Simulation summary

Calculations on the band of the Si-O stretch of O bonded to Hf and Si (mixed with the Si-O stretch of OH bonded to Si; the lower in wavenumber of 2 such; one mode per cell) at the reacting site before the step (O)2Hf(NEtMe)2* + H2O → (O)2Hf(NEtMe)(OH)* + HNEtMe (earlier: Hf(NEtMe)4 binds at O-H and loses NEtMe as HNEtMe, then the grafted group loses NEtMe as HNEtMe to another O-H) on amorphous SiO2 with 4.1 OH/nm² (A_cell = 1.5 nm²) with rev-vdW-DF2 (remark: not checked against measurements; one small patch, and a learned potential made the glass) yield an infrared intensity per cell for polarization perpendicular to the surface of 52 km/mol. Calculations on the band of the antisymmetric deformation of SiH3 bonded to Ge (2 modes per cell) at the reacting site after the step SiH3Cl(g) → SiH3* + Cl* (at the two atoms of one dimer (bare Ge and bare Ge)) on Si(001)-(2×1):H surface (termination intact outside the sites involved) (A_cell = 2.4 nm²) with r2SCAN+rVV10 (remark: not checked against measurements; the product may have lower forms) yield an infrared intensity per cell for polarization perpendicular to the surface of 2.2 km/mol. Calculations on the band of the C-N stretch of NH bonded to C and Si (mixed with the rock of CH3 bonded to C; Si-N stretch of NH bonded to C and Si; one mode per cell) at the reacting site before the step O-H* + O-SiH2(NHtBu)* → (O)2SiH2* + tBuNH2 (earlier: SiH2(NHtBu)2 binds at O-H and loses NHtBu as tBuNH2) on amorphous InGaZnO4 with 6.9 OH/nm² (A_cell = 1.2 nm²) with r2SCAN+rVV10 (remark: not checked against measurements; one small patch, and a learned potential made the glass) yield an infrared intensity per cell for polarization perpendicular to the surface of 7.8 km/mol. Calculations on the band of the Si-N stretch of NH2 bonded to Hf and Si (4 modes per cell) at the reacting site after the step N-H* + HfCl4 → N-HfCl3* + HCl on β-Si3N4(0001) with NH2 and NH coverages of 6.0 and 6.0 nm⁻² (A_cell = 1.5 nm²) with PBEsol (remark: not checked against measurements; the product may have lower forms; rough, from few k-points) yield an I_IR per cell (in-plane, x + y) of 770 km/mol.